{"compound": "monoclinic ZrTiS₄Br₄", "space_group": "C2, #5", "method": "HSE06+D3", "volume [Å³/atom]": 26.0}
{"compound": "wurtz-stannite AgCd2GaSe4", "space_group": "Pmn21", "method": "DFT (PBEsol)", "volume [Å³/atom]": 26.2}
{"compound": "rhombohedral CaZrP₂", "space_group": "R3̄m, #166", "method": "DFT (PBEsol)", "volume [Å³/atom]": 20.5}
{"compound": "orthorhombic InAlN₂", "space_group": "Pmn2₁, #31", "system": "-1.6% uniaxial strain along [010]", "method": "DFT (PBEsol)", "volume [Å³/atom]": 12.6}